Calculated properties

| crystal | system | functional | remark | BE(Hf 4f7/2) relative to E_vac of the surface prior to adsorption (single-line experimental calibration) [eV] |
|---|---|---|---|---|
| β-Si3N4(0001) with 6.0 NH2 and 6.0 NH per nm² | Hf atom (in C2H11AlHfN3; bonded to 3 N, and to 4 N of the surface) of the adsorbed product of the step Hf-N-H* + AlMe3 → Hf-N-AlMe2* + CH4 (earlier: HfCl4 binds at N-H and loses Cl as HCl, then NH3 replaces the grafted group's Cl with NH2, releasing HCl (three times)), coverage 0.67 per nm² | r²SCAN ΔSCF on r²SCAN+rVV10 geometries | its lab check passed, but had no case like this; its calibration, in a metal, may not carry over; the product may have lower forms; less sure for a transition metal in a compound | 19.12 |
| α-cristobalite SiO2(101) surface with 4.9 single silanol groups per nm² | Hf atom (in C9H24HfN3; bonded to 3 N, and to 2 O of the surface) of the adsorbed product of the step O-H* + Hf(NEtMe)4 → O-Hf(NEtMe)3* + HNEtMe, areal coverage of 0.61 per square nanometer | HSE06 ΔSCF on r²SCAN+rVV10 geometries | its lab check passed, but had no case like this; its calibration, in a metal, may not carry over; the product may have lower forms; less sure for a transition metal in a compound | 20.92 |